DFT results

1. Rh2O3(II)-type indium oxide, uniaxially strained by +1.5% along [010]: CHGNet 0.3.0 (machine-learned potential) energy relative to the unstrained cell 1.262 meV/atom, uniaxial stress, positive in tension 2.237 GPa
2. InAl3As2Sb2 (space group R3m): HSE lattice constant a 4.266 Å, lattice constant c 41.83 Å, density 4.452 g/cm³, mean distance to the nearest neighbour 2.571 Å, shortest distance from As to its first shell of neighbours 2.453 Å, longest distance from As to its first shell of neighbours 2.654 Å
3. ZrTiV2S8 (space group C2/m): HSE06+D3(BJ) density of states within about 0.4 eV of the Fermi level 0.084 states/eV per atom, spin polarisation near the Fermi level 60.50 %, highest zone-centre vibration of the computed cell 388.1 cm⁻¹, largest spin moment on one atom 1.065 μB
4. SrAgSn3 (space group I4mm): PET-OMat-S (machine-learned potential) lowest optical phonon at the zone centre (negative if imaginary) 40.31 cm⁻¹
5. Hf4AsGeN2 (space group P-6m2), with the lattice vectors of Hf4AuGeN2: r²SCAN mean distance to the nearest neighbour 2.410 Å, mean distance from the As site to its 12 nearest neighbours 2.992 Å
6. ZrNbAs (space group I4/mmm), (001) biaxial strain, ε∥ = +1.6%, ε⊥ = 0: GGA-PBEsol (remark: without LO-TO splitting) highest zone-center phonon 267 cm⁻¹
7. Ag2Au (space group Cmcm), with the lattice vectors of Ag2In: optB88-vdW density of states within about 0.2 eV of the Fermi level 0.291 states/eV per atom
8. Nb3C2 (space group P4/mbm): r²SCAN volume 12.1 Å³ per atom
9. monoclinic wolframite scandium niobate, uniaxially strained by -1% along [001]: GGA-PBEsol lowest optical phonon at the zone centre (negative if imaginary) 137.2 cm⁻¹, mean electronic relative permittivity 5.464, long-wavelength refractive index (mean over directions) 2.338
10. BaHOI (space group P6_3mc): r²SCAN hole mass (harmonic mean over directions) 1.185 m_e
11. NbRh2Pt (space group P4/mmm): GGA-PBEsol lowest optical phonon at the zone centre (negative if imaginary) 123.3 cm⁻¹, resistivity from phonons at 300 K (in the basal plane) 15.48 μΩ cm, resistivity from phonons at 300 K (along c) 16.79 μΩ cm, electron-phonon coupling constant λ 0.330, electrons' mean free path at 300 K 8.597 nm
12. Hg2Al (space group P21/m), on the lattice of Ag2Al: GGA-PBEsol lowest optical phonon at the zone centre (negative if imaginary) 38.74 cm⁻¹
13. zirconium monosilicide (ZrSi) (space group Fm-3m): PET-OMAD-S (machine-learned potential) formation energy -0.74 eV per atom; vs experiment: ZrSi (phase not stated): formation enthalpy = -147.8 kJ/mol
14. Ba5In (space group P4/mmm), +2.4% biaxial strain in the (100) plane: r2SCAN+SOC volume 59.7 Å³ per atom
15. SnSi2 (space group P2/m): r²SCAN (remark: without LO-TO splitting) highest zone-center phonon 458 cm⁻¹
16. CaBi2ZrO6 (space group R3), at 6 GPa: r²SCAN (remark: without LO-TO splitting) highest zone-center phonon 672 cm⁻¹